Computed values

We ran optB88-vdW on CdHg2S4Zn (space group I-4) and found that its vt (polycrystal) is 1.677 km s⁻¹ and its θD from elastic constants is 192.3 K.
We ran DFT-LDA on AgAlS4Sn (space group I-4) (remark: without LO-TO splitting) and found that its maximum zone-center phonon frequency (no LO-TO splitting) is 445 cm⁻¹.
We ran r2SCAN meta-GGA on Rh3SnSr2 (space group R-3m) and found that its atomic volume is 20.6 Å³ per atom.
When CSiVZr (space group P-3m1) (cell parameters taken from TiVCSi) is calculated with WC, the calculated band gap is 0.00 eV.